Calculated properties

| formula | symmetry | system | method | remark | result |
|---|---|---|---|---|---|
| Au2Ni5Rh4 | P-1 | - | DFT (PBEsol) | - | lowest optical phonon at the zone centre (negative if imaginary) 83.41 cm⁻¹ |
| MnFePtNi | Imm2 | - | DFT (r2SCAN) | doubtful: it relaxed to a cell whose proportions differ from the given one's by over 8% | net moment 0.00 μB per atom |
| Br6CsKW | F-43m | - | DFT (PBEsol) | - | volume 31.2 Å³ per atom |
| AuSn4InSb4 | P2 | - | WC | - | volume 27.0 Å³ per atom |
| Ag6Si | P4/mmm | - | DFT-LDA | - | volume 16.5 Å³ per atom |
| Cu3Ag | Pmmn | - | MACE-MPA-0 (machine-learned potential) | - | energy of formation 0.08 eV per atom |
| MnSe4Ti | P2/m | - | r2SCAN+rVV10 | - | density of states within about 0.2 eV of the Fermi level 0.297 states/eV per atom; spin polarisation near the Fermi level 72.30 %; largest spin moment on one atom 3.356 μB |
| Hg2Mg5Se7 | R3m | on the lattice of Cd5Hg2Se7 | hybrid DFT (HSE06) | - | calculated smallest direct gap 1.304 eV |
| CoNb2O6 | P4_2/mnm | - | hybrid DFT (HSE06) | - | calculated band gap 3.15 eV |
| NaC9H7O7 | P-1 | - | DFT (PBEsol) | - | calculated band gap 3.25 eV |
| ZnAl2O4 spinel | Fd-3m | +0.5% uniaxial strain along [110] | WC | - | calculated smallest direct gap 3.946 eV |
| Nb2VN3 | Cm | - | DFT (r2SCAN) | - | shortest distance from N to its first shell of neighbours 2.087 Å; longest distance from N to its first shell of neighbours 2.222 Å |
| HfPdNiAl | P-6m2 | - | DFT (r2SCAN) | - | lattice constant a 4.152 Å; lattice constant c 8.308 Å; density 9.925 g/cm³; mean distance to the nearest neighbour 2.558 Å |
| B6Ir21Sn2 | Fm-3m | - | MACE-MPA-0 (machine-learned potential) | - | volume 13.1 Å³ per atom |
| Pd3Rh | C2/m | - | DFT (PBEsol) | - | mean Fermi velocity 2.489 10⁵ m/s; energy relative to the Pmmn structure -48.40 meV/atom |
| MoSeTe | P6_3mc | - | rev-vdW-DF2 | - | mean electron mass 0.53 electron masses |